{"compound": "Ti5BSb3", "space_group": "P6_3/mcm", "system": "121Sb Mössbauer spectroscopy", "method": "r²SCAN", "antimony isomer shift referenced to InSb [mm/s]": 1.79, "quadrupole coupling eQV_zz at the Sb site [mm/s]": 7.00, "Sb-site V_zz [×10²¹ V/m²]": -16.0, "η_Q(Sb)": 0.59}
{"compound": "SrSbO2Br", "space_group": "Cmcm", "system": "121Sb Mössbauer spectrum", "method": "r²SCAN", "antimony isomer shift referenced to InSb [mm/s]": -3.38, "quadrupole coupling eQV_zz at the Sb site [mm/s]": 12.47, "Sb-site V_zz [×10²¹ V/m²]": -28.4, "η_Q(Sb)": 0.23}
{"compound": "NiMgSb", "space_group": "Pnma", "system": "121Sb Mössbauer spectroscopy", "method": "r²SCAN", "antimony isomer shift referenced to InSb [mm/s]": 1.80, "quadrupole coupling eQV_zz at the Sb site [mm/s]": 1.83, "Sb-site V_zz [×10²¹ V/m²]": -4.18, "η_Q(Sb)": 0.23}
{"compound": "AgSbSe2", "space_group": "C2/c", "system": "121Sb Mössbauer spectrum", "method": "r2SCAN+rVV10", "antimony isomer shift referenced to InSb [mm/s]": -6.11, "quadrupole coupling eQV_zz at the Sb site [mm/s]": 4.97, "Sb-site V_zz [×10²¹ V/m²]": -11.3, "η_Q(Sb)": 0.48}
{"compound": "ZnKSb", "space_group": "P6_3/mmc", "system": "121Sb Mössbauer spectroscopy", "method": "r2SCAN+rVV10", "antimony isomer shift referenced to InSb [mm/s]": 1.39, "quadrupole coupling eQV_zz at the Sb site [mm/s]": 4.93, "Sb-site V_zz [×10²¹ V/m²]": -11.3, "η_Q(Sb)": 0.00}
{"compound": "Zr2Sb", "space_group": "Pnma", "system": "121Sb Mössbauer spectroscopy", "method": "r²SCAN", "antimony isomer shift referenced to InSb [mm/s]": 2.25, "quadrupole coupling eQV_zz at the Sb site [mm/s]": -3.57, "Sb-site V_zz [×10²¹ V/m²]": 8.15, "η_Q(Sb)": 0.35}
{"compound": "filled skutterudite Fe4SrSb12", "system": "121Sb Mössbauer spectroscopy", "method": "r²SCAN", "antimony isomer shift referenced to InSb [mm/s]": -0.64, "quadrupole coupling eQV_zz at the Sb site [mm/s]": 7.72, "Sb-site V_zz [×10²¹ V/m²]": -17.6, "η_Q(Sb)": 0.40}
{"compound": "Zr5SbP2", "space_group": "I4/mcm", "system": "121Sb Mössbauer spectroscopy", "method": "r²SCAN", "antimony isomer shift referenced to InSb [mm/s]": 2.48, "quadrupole coupling eQV_zz at the Sb site [mm/s]": -2.77, "Sb-site V_zz [×10²¹ V/m²]": 6.31, "η_Q(Sb)": 0.00}
{"compound": "NiY2Sb", "space_group": "Pnma", "system": "121Sb Mössbauer spectroscopy", "method": "r²SCAN", "antimony isomer shift referenced to InSb [mm/s]": 1.86, "quadrupole coupling eQV_zz at the Sb site [mm/s]": -2.66, "Sb-site V_zz [×10²¹ V/m²]": 6.07, "η_Q(Sb)": 0.50}
{"compound": "RhScSb", "space_group": "Pnma", "system": "121Sb Mössbauer spectroscopy", "method": "r²SCAN", "antimony isomer shift referenced to InSb [mm/s]": 2.56, "quadrupole coupling eQV_zz at the Sb site [mm/s]": -3.58, "Sb-site V_zz [×10²¹ V/m²]": 8.16, "η_Q(Sb)": 0.27}
{"compound": "InPd6Sb", "space_group": "P4/mmm", "system": "121Sb Mössbauer spectroscopy", "method": "r²SCAN", "antimony isomer shift referenced to InSb [mm/s]": 0.34, "quadrupole coupling eQV_zz at the Sb site [mm/s]": 0.09, "Sb-site V_zz [×10²¹ V/m²]": -0.20, "η_Q(Sb)": 0.00}
{"compound": "Sn6SbTe3Se2", "space_group": "C2/m", "system": "121Sb Mössbauer spectrum", "method": "r2SCAN+rVV10", "antimony isomer shift referenced to InSb [mm/s]": -0.53, "quadrupole coupling eQV_zz at the Sb site [mm/s]": 1.87, "Sb-site V_zz [×10²¹ V/m²]": -4.27, "η_Q(Sb)": 0.72}
{"compound": "ordered PtSb0.5As0.5", "space_group": "P3m1", "system": "121Sb Mössbauer spectroscopy", "method": "r²SCAN", "antimony isomer shift referenced to InSb [mm/s]": -0.69, "quadrupole coupling eQV_zz at the Sb site [mm/s]": -4.81, "Sb-site V_zz [×10²¹ V/m²]": 11.0, "η_Q(Sb)": 0.00}
{"compound": "Au3GeSb2", "space_group": "I4/mmm", "system": "121Sb Mössbauer spectroscopy", "method": "r²SCAN", "antimony isomer shift referenced to InSb [mm/s]": -1.48, "quadrupole coupling eQV_zz at the Sb site [mm/s]": 2.43, "Sb-site V_zz [×10²¹ V/m²]": -5.54, "η_Q(Sb)": 0.03}
{"compound": "KCs2SbBr6", "space_group": "P2_1/c", "system": "121Sb Mössbauer spectroscopy", "method": "r2SCAN+rVV10", "antimony isomer shift referenced to InSb [mm/s]": -9.91, "quadrupole coupling eQV_zz at the Sb site [mm/s]": 0.35, "Sb-site V_zz [×10²¹ V/m²]": -0.80, "η_Q(Sb)": 0.50}
{"compound": "Fe4YSb2", "space_group": "P4_2/mnm", "system": "121Sb Mössbauer spectroscopy", "method": "r²SCAN", "antimony isomer shift referenced to InSb [mm/s]": 2.36, "quadrupole coupling eQV_zz at the Sb site [mm/s]": -4.68, "Sb-site V_zz [×10²¹ V/m²]": 10.7, "η_Q(Sb)": 0.30}